Crystal, System, Method, Remark, Hf(attacked)–O(leaving) distance [Å], Distance between the attacked Hf and the O of the molecule [Å], Distance of the transferred hydrogen atom from the molecule's oxygen atom [Å], Distance d(O–H) between the leaving and transferred atoms [Å]
HfO2 in the amorphous state, "reaction Hf-O + H2O → Hf-OH + H-O of one molecule with one Hf-O bond, product state at one 2.08 Å bond chosen for a low-energy transition state, attacked Hf bonded to 6 O, leaving O bonded to 3 Hf at 106° and 147° to that bond", r2SCAN+rVV10, a learned potential made the glass; other bonds change too; the attacked bond doesn't fully break, 2.24, 2.10, 3.81, 0.99